DFT results

Crystal	System	Method	Remark	Result
[Sn(H$_2$O)$_5$]^2+ + C$_2$H$_7$NO <=> [Sn(C$_2$H$_8$NO)(OH)(H$_2$O)$_3$]^2+ + H$_2$O (aqueous)	ligand, in any protonation state: ethanolamine	r2SCAN-D4/SMD//B3LYP-D4 with no outer waters	the same calculation in ωB97M-V/SMD missed its lab check; the method's mean absolute error on like measurements is 8.8 log units	log10 of the stability constant at 25 °C 8.5
clean Pt(111) surface	reaction RuCp2 → C10H9Ru* + H* (by C-H scission; RuCp2 = bis(cyclopentadienyl)ruthenium), cell footprint 1.07 nm², gas pressure set to 10 Pa	transition-state theory on rev-vdW-DF2//r2SCAN+rVV10	this method missed its lab check on sticking probabilities; a higher saddle may lie on the way; crowded by its periodic images; its electronic state is in doubt; the adsorbed molecule has a nearly broken bond; with estimated vibrations	Arrhenius activation energy of the reaction from the adsorbed state at 250 °C 0.85 eV; log10 of the surface reaction rate constant relative to the adsorbed state, k in s⁻¹, T = 250 °C 5.5
clean Co(0001) surface	reacted Si2Cl6 (split into Cl3Si2 (on Co) and 3 × Cl (on Co)), coverage 1.19 × 10¹⁴ cm⁻²	r2SCAN on r2SCAN+rVV10 geometries	other products may be lower	work function Φ of the adsorbate/substrate system 5.08 eV
clean Ru(0001) surface	C atom (in C8H10O2Ru; bonded to 3 C and Ru; one of 2 alike) of the adsorbed product of the step Ru(dmbd)(CO)3 → Ru(dmbd)(CO)2* + CO* (dmbd = 2,3-dimethylbutadiene), coverage 0.99 × 10¹⁴ cm⁻²	r2SCAN ΔSCF on r2SCAN+rVV10 geometries	not checked against measurements; the product may have lower forms	initial-state part of the C 1s shift (relative to C bonded to 3 C and Ru in gaseous Ru(dmbd)(CO)3, after adding the adsorbate-free surface's work function) 0.54 eV
substitutional nitrogen impurity (N_O) in an amorphous oxide of In and Zn in the atomic ratio 1:5	O site originally coordinated by Zn (1.94 Å) and two In (2.09 and 2.25 Å)	HSE	a learned potential made the glass; not checked against measurements, and a related check on crystals missed; the RPA puts such levels lower in energy; one site in one model; may include the glass's own relaxation	E$_c$ − ε(1−/1+) 0.30 eV
gallium- and lanthanum-codoped wurtzite AlN, with 12.5% and 12.5% of cation sites occupied, respectively	zero external stress, random alloy modelled by one Al$_{36}$Ga$_6$La$_6$N$_{48}$ SQS	r²SCAN	the same calculation in r2SCAN+rVV10 missed its lab check	electromechanical coupling coefficient k_t² 5.4 %
C$_2$H$_2$ adsorbed on Cl-terminated Si(100)-(2×1) with one Cl per dimer atom	0.85 intact molecules per nm²	ωB97M-V//r2SCAN+rVV10	not checked against measurements; at best metastable, as a reacted form is lower in r2SCAN+rVV10	E$_{slab}$+ads − E$_{slab}$ − E$_{ads}$,free -0.15 eV
normal-density SiO$_2$ continuous random network generated by bond switching	one CO molecule	r2SCAN+rVV10	not checked against measurements; the glass is a bond-switching model	median permeation barrier over 5 cells (highest point on the lowest-barrier path through the glass, relative to the free gas) 0.62 eV; ZPVE-corrected permeation energy barrier (top of the easiest percolation path through the glass, free gas taken as zero, median over 5 cells) 0.68 eV; median diffusion barrier over 5 cells (highest point on the lowest-barrier path through the glass, relative to the lowest-energy site) 0.95 eV; ZPE-corrected diffusion barrier (highest point on the lowest-barrier path through the glass, relative to the most stable site, median of 5 cells) 0.97 eV
Al impurity at the Σ9 (114)[1-10] symmetric tilt grain boundary in face-centered cubic Rh	substituting for Rh on the boundary plane, one solute atom per 1.23 nm²	r²SCAN	this method missed its lab check	segregation energy from substitutional solution in bulk rhodium (negative when the solute is bound) -0.17 eV
amorphous multicomponent oxide with In, Ga and Zn cations in a mole ratio of 1:4:1	Ga atom (bonded to 4 O; 3.68 Å from the defect) at an O vacancy holding one H (charge +1; as H on metal; the missing O was bonded to 3 Ga; nearest metals Ga at 1.8 Å, Ga at 2.0 Å, Ga at 2.1 Å, Ga at 2.8 Å and Ga at 3.4 Å)	HSE06 on r2SCAN geometries	such values missed their lab check; a learned potential made the glass	⁷¹Ga quadrupole coupling C_Q (eQV_zz/h) 17.1 MHz
*MoO2(NH2)Br2 → *MoO2(HBr)(NH)Br on β-Mo2N(001) (Mo/N termination)	-	harmonic transition-state theory on optB88-vdW//rev-vdW-DF2	the same calculation in rev-vdW-DF2 missed its lab check on barriers	log10(k$_f$/s⁻¹) at 200 °C -1.7; log10(k$_f$/s⁻¹) at 300 °C 0.9; log10(k$_f$/s⁻¹) at 400 °C 2.8; base-10 logarithm of the reverse reaction rate constant in s⁻¹ at 300 °C 12.4
interstitial H atom in the vicinity of the a-Al$_2$O$_3$/a-InGa$_3$Zn$_2$O$_8$ interface	within amorphous InGa$_3$Zn$_2$O$_8$, 3.0 Å off interface 2, attached to 1 O in charge state q = +1, to 1 Ga and 1 In in charge state q = -1	r²SCAN	one site in one model; one charge is only metastable; its depth differs with its charge; the same calculation in HSE06 missed its lab check	E$_t$ − E$_v$ (+1/0), a-InGa$_3$Zn$_2$O$_8$ 5.42 eV